At the r²SCAN + SOC level, PbHfF₆ (Cmme) shows a SOC-induced valence-band spin splitting of 0.00 meV, a VB spin-splitting coefficient α of 0.00 eV Å, a magnitude of the conduction-band spin splitting of 0.00 meV and a linear spin-splitting coefficient of the conduction band of 0.00 eV Å. At the r²SCAN+rVV10 level, BiAsTe₃ (P2₁/m) shows a hole effective mass along the b axis of 0.39 m₀, a hole effective mass at 2° from the normal to the bc plane of 0.40 m₀ and a hole eff. mass (2° from c) of 2.2 m₀. According to r²SCAN+U, Na₂AgPuBr₆ (P2₁/c) has a Pu spin moment magnitude (with SOC) of 4.63 Bohr magnetons and a total spin magnetic moment with spin-orbit coupling of 4.85 μB per formula unit. At the DFT-r2SCAN level, Sc6GaSi2 (Immm) shows a DOS(E_F) of 0.59 per eV per atom. According to DFT-r2SCAN, V₂MnNi₉ (P4/mmm) has a (ρλ)_max (worst transport axis) of 50.1 ×10⁻¹⁶ Ω m² and a charge-current spin polarization P_j of 15 %. According to r²SCAN + SOC, C₁₁H₁₉NO₅ (P2₁) has a SOC-induced valence-band spin splitting of 0.00 meV and a magnitude of the conduction-band spin splitting of 0.00 meV. According to DFT-r2SCAN, Mg₂RhIrO₈ (Cmmm) has a μ_Rh of 0.73 Bohr magnetons and a μ_Ir of 0.05 Bohr magnetons. At the DFT-r2SCAN level, ordered Mg₁.₅Zn₃.₅Pd (R-3m) shows a plasma energy of 5.64 eV, a r.m.s. Fermi speed of 7.70 ×10⁵ m/s, a product of resistivity and mean free path of 13.1 ×10⁻¹⁶ Ω m², a lowest Drude plasma frequency of 5.40 eV, a largest intraband plasma frequency of 6.09 eV and a product of bulk resistivity and mean free path (ρ_0λ) along the optimal axis of 12.4 ×10⁻¹⁶ Ω m². At the DFT-r2SCAN level, Ni₂BeSi₂ (P-3m1) shows an avg. Bader charge (Ni) of -1.17 e, an avg. Bader charge (Be) of 1.58 e and an avg. Bader charge (Si) of 0.38 e. At the r²SCAN+rVV10 level, Ca₈Bi₄H₂O (I4/mmm) shows a hole effective mass m_h* in the (001) plane of 0.91 m₀ and an effective mass of holes in the c direction of 0.19 m₀. At the DFT-r2SCAN level, RhSbAs (P2₁/c) shows a m_e* at 6° from [101] of 1.1 m₀ and an effective mass of electrons in the plane perpendicular to that direction of 0.27 m₀. At the r²SCAN+rVV10 shifted to the HSE06 gap level, CsTbGeBr₆ (P312) shows a long-wavelength limit of the optical refractive index n_∞ of 1.88, an optical dielectric constant of 3.52, an index of refraction at 589 nm of 1.94, a long-wavelength birefringence of 0.035, a birefringence value (Δn) at λ = 589 nm of 0.048 and an Abbe number of 18.